Simulation summary

With RPBE, we obtain for CH3 adsorbed on Ir(111), with a quarter layer of O in fcc hollows (2×2) (coverage 0.98 per nm², intact) a shortest bond from adsorbate C to surface Ir of 2.13 Å.
Calculations on CH3NCHCH* → CH3NCHC* + H* on Co/Si-terminated CoSi(100) with rev-vdW-DF2 (remark: not checked against measurements) yield a reaction energy (each species adsorbed separately) of -0.07 eV.
With LAK on r2SCAN geometries, we obtain for a Zn atom (bonded to 4 O; to 5 O without the defect; 2.30 Å from the defect) at an O vacancy holding one H (charge -1; as H on metal; the missing O was bonded to 1 In, 1 Ga and 2 Zn; nearest metals Ga at 2.0 Å, In at 2.1 Å, Zn at 2.3 Å, Zn at 2.4 Å and In at 3.6 Å) in non-crystalline InGaZnO4 (remark: such values missed their lab check; a learned potential made the glass; it may ionize in a larger cell; metals trap two of the electrons, and in HSE06 such forms are almost never as stable as charge +1; the sign means little, as η is near 1) a quadrupole coupling C_Q of ⁶⁷Zn of -29.0 MHz.
Calculations on a layer of N adatoms on Si-terminated PtSi (011) (axes b < a < c) (slab area 1.58 × 10⁻¹⁴ cm² per cell) with RPBE//rev-vdW-DF2 (remark: not checked against measurements; the surface itself rearranges; may be far too high, as forms that rebuild the surface were set aside) yield a mean formation energy per adsorbate (0.6 per nm², against N2(g)) of 0.95 eV.
Calculations on the band of the rock of SiH3 bonded to Si (mixed with the motion of the slab's own bonds; 2 modes per cell) at the reacting site after the step SiH4(g) → SiH3* + H* (at the two atoms of one dimer (bare Si and bare Si)) on clean Si0.25Ge0.75(001)-2×1 (computational cell 2.5 nm² in area) with rev-vdW-DF2 (remark: the product may have lower forms) yield a harmonic wavenumber (intensity-weighted mean) of 495 cm-1.
Calculations on the gas-phase reaction Ga(iPr)3 + H2O → Ga(iPr)2(OH) + C3H8 with transition-state theory on ωB97M-V//PBE0-D3(BJ) (remark: not checked against measurements; the barrier from the reactants' complex may be much higher) yield a log10 of the rate per molecule in s⁻¹ under 100 Pa of the co-reactant (200 °C) of -2.3, a log10 of the rate per molecule in s⁻¹ under 100 Pa of the co-reactant (300 °C) of -1.5 and a log10 of the rate per molecule in s⁻¹ under 100 Pa of the co-reactant (400 °C) of -0.9.
With transition-state theory on optB88-vdW//r2SCAN+rVV10, we obtain for the reaction AsH3 → AsH2* + H* (opening one of the surface's Si-Si bonds) on Cl-passivated Si(100)-2×1 with each dimer atom bonded to one Cl (10 Pa gas pressure, 1.18 nm² cell) (remark: r2SCAN+rVV10 missed its lab check on sticking probabilities; the product can fall back, so it assumes a further step that takes 1 s; with estimated vibrations) a log10 of the net rate per site in s⁻¹, ignoring competing reactions (150 °C) of -20.8, a log10 of the net rate per site in s⁻¹, ignoring competing reactions (250 °C) of -16.7, a log10 of the net rate per site in s⁻¹, ignoring competing reactions (350 °C) of -15.2 and a log10 of the net rate per site in s⁻¹, ignoring competing reactions (450 °C) of -14.8.
With a collision-limit estimate on ωB97M-V//PBE0-D3(BJ), we obtain for the gas-phase reaction TaCl4(NSi2H6) → TaCl4 + NSi2H6 (NSi2H6: disilylamido) (remark: not checked against measurements) a log10 of an upper bound on the high-pressure rate constant in s⁻¹ (200 °C) of -19.6, a log10 of an upper bound on the high-pressure rate constant in s⁻¹ (300 °C) of -12.7 and a log10 of an upper bound on the high-pressure rate constant in s⁻¹ (400 °C) of -7.9.
Calculations on a free-standing (101) slab of polar orthorhombic (Pca21) ZrO2 with 8 cation layers (1 × (2 Cl in place of one O) on each side of the 37 Å² cell, polar c-axis, sides named by the as-cut polarization direction) with PBEsol on r2SCAN+rVV10 geometries (remark: not checked against measurements) yield an energy of the crystal that it was cut from relative to the bulk monoclinic (P21/c) phase of 52.3 meV per cation.
Calculations on the aqueous conversion of [Co(C2H6O2)(H2O)4]²⁺ (octahedral, quartet, ligand bound by 2 alcohol OH, protonated at coordinated alcohol O ×2) to [Co(C2H6O2)(H2O)5]²⁺ (octahedral, quartet, ligand bound by 1 alcohol OH, protonated at alcohol O and coordinated alcohol O) (balanced by liquid water; ligand, in any protonation state: ethylene glycol) with LC-ωPBE-D3(BJ)/SMD//B3LYP-D4 with no outer waters (remark: not checked against measurements) yield a standard Gibbs energy change at 25 °C of 12.3 kJ/mol.
With LAK on r2SCAN geometries, we obtain for a Ga atom (neighbours O at 1.93, 1.93, 1.99 and 2.03 Å; H at 1.66 Å; nearest metal Zn at 3.12 Å; 1.66 Å from the defect) at an O vacancy holding two H (charge 0; as two H on metals; the missing O was bonded to 3 In and 1 Ga; nearest metals Ga at 1.9 Å, In at 2.3 Å, In at 2.3 Å, In at 2.4 Å and In at 3.5 Å) in amorphous In-Ga-Zn-O (In:Ga:Zn = 5:1:3) (remark: such values missed their lab check; a learned potential made the glass) a quadrupole coupling C_Q of ⁷¹Ga of -16.6 MHz and a field-gradient asymmetry η of 0.65.
Calculations on B substituting for Si at the coincidence interface of tetragonal MoSi2(110) with Si-terminated 3C-SiC(111) (area per solute 0.71 nm², supercell with 4:9 surface cells, rotation angle 0.1°, in-plane strains in SiC of -2% and -2.3%) with DFT-r2SCAN (remark: not checked against measurements; an idealized interface, with no sites tried inside the SiC; the solute relaxes over 1 Å off that site) yield a segregation energy from a substitutional site in bulk MoSi2 (negative if bound) (most stable site) of -0.56 eV.
With ωB97M-V/SMD//B3LYP-D4, we obtain for Ge–Si bond oxidation by peracetic acid in water (Ge(OH)3–SiH3 cluster model of SiGe) (1 M etchant, +3 explicit H2O, multi-step oxidation) (remark: this method missed its lab check) a Gibbs energy of the reactant complex relative to the separated reactants (25 °C) of 20.7 kJ/mol, a Gibbs energy of the first transition state relative to the separated reactants (Si-O forms and 2 H transfers, 25 °C) of 75.3 kJ/mol, a Gibbs energy of the first intermediate relative to the separated reactants (with the bond whole, 25 °C) of 70.5 kJ/mol, a Gibbs energy of the second transition state relative to the separated reactants (H transfer, 25 °C) of 70.9 kJ/mol, a Gibbs energy of the second intermediate relative to the separated reactants (with the bond whole, 25 °C) of 70.6 kJ/mol and a Gibbs energy of the third intermediate relative to the separated reactants (with the bond broken and nothing in its place, 25 °C) of 2.6 kJ/mol.
With r2SCAN+rVV10, we obtain for wurtzite AlN with Mg on 12.5% of the cation sites and Hf on 12.5% of the cation sites, with the dopants confined to every second basal plane (stress-free, Al36Mg6Hf6N48 cell) a mean Bader charge of Al of 2.49 e, a mean Bader charge of Mg of 1.69 e, a mean Bader charge of Hf of 2.32 e and a mean Bader charge of N of -2.37 e.
Calculations on the extrinsic-type stacking fault on the (111) plane of gallium(III) arsenide in #216 (repeat distance 52 Å) with HSE06 on r2SCAN geometries yield a calculated band gap without the fault of 1.354 eV.
With HSE06 on r2SCAN geometries, we obtain for molybdenum interstitial in amorphous TiO2 (charge state q = +5, electron chemical potential at midgap, average over the cells' most stable sites) (remark: not checked against measurements; a learned potential made the glass) a solution energy (against a free Mo atom) of -10.21 eV.